DFT results

PBE gives CsSrPS4 (space group P21) a formation energy from the elements of -1.21 eV atom⁻¹. PBE predicts that KPb₂ (space group I4/mcm, No. 140) has a formation energy from the elements of -0.01 eV atom⁻¹. r2SCAN gives Hf4Ta2O13 (space group Ima2) a formation energy from the elements of -3.50 eV atom⁻¹. r2SCAN predicts that Mg₂(CN₂)Cl₂ (space group C2/m, No. 12) (no spin) has a formation energy from the elements of -1.27 eV atom⁻¹.